Calculations on an O atom (neighbours Ga at 1.86 Å (which has 3 O), Zn at 1.93 Å (5 O), Zn at 1.99 Å (4 O); 3.92 Å from the defect) at an O vacancy holding one H (charge 0; as H on metal; the missing O was bonded to 2 Ga and 2 Zn; nearest metals Ga at 1.8 Å, Ga at 2.1 Å, Zn at 2.5 Å, Zn at 2.9 Å and Zn at 2.9 Å) in amorphous indium gallium zinc oxide with an atomic ratio of In:Ga:Zn = 1:3:6 with LAK on r2SCAN geometries (remark: a learned potential made the glass; this form is never the stable one in HSE06) yield a s-projected atomic spin population (PAW sphere) of 0.008 electrons and a p-projected spin density integrated over the atomic PAW sphere of 0.077 electrons. Calculations on the loss of one H atom from adsorbed NH3 to the Ru(10-15) surface, leaving NH2* and H*, at a NH precoverage of 8.9 per nm² (in-plane cell area 1.35 nm²) with r2SCAN+rVV10//rev-vdW-DF2 (remark: the same calculation in rev-vdW-DF2 missed its lab check on clean surfaces' barriers) yield a transition-state energy relative to the adsorbed reactant of 1.35 eV, a reverse Ea relative to isolated adsorbed products of 1.68 eV, an Ea,app (from the gas-phase reactant) of 0.31 eV and a ΔEa,app (covered − clean), with gas-phase reference states of 0.93 eV. With DFT-HSE06, we obtain for a rhenium substitutional on aluminum (ReAl) in corundum (Al2O3) (most stable geometry for each charge state) (remark: the supercell may bias an open shell's anisotropy; not checked against measurements) a change in defect formation energy at -1.5% volumetric strain under hydrostatic deformation, charge state +1, Fermi level at the VBM of 198 meV, a change in defect formation energy at +1.5% volumetric strain under hydrostatic deformation, charge state +1, Fermi level at the VBM of -190 meV, a formation enthalpy change of the defect in charge state +1 with -2% equibiaxial strain in the (001) plane, Fermi energy at the valence-band edge of 475 meV, a formation enthalpy change of the defect in charge state +1 with +2% equibiaxial strain in the (001) plane, Fermi energy at the valence-band edge of -249 meV, a change in defect formation energy at -1% strain under uniaxial stress along [100] for charge state +1, most favorable orientation, Fermi level at the VBM of 83 meV and a change in defect formation energy at +1% strain under uniaxial stress along [100] for charge state +1, most favorable orientation, Fermi level at the VBM of -44 meV. With DFT-r2SCAN, we obtain for an O atom (bonded to 4 In; 2.77 Å from the defect) at an O vacancy holding two H (charge +2; as one H on metal and a hydroxyl; the missing O was bonded to 3 In; nearest metals In at 2.2 Å, In at 2.3 Å, In at 2.4 Å, In at 3.2 Å and In at 3.2 Å) in In2O3 with an amorphous structure (remark: such values missed their lab check; a learned potential made the glass) an electric quadrupole coupling constant C_Q of the O-17 nucleus of 1.96 MHz and an electric field gradient asymmetry parameter of 0.49.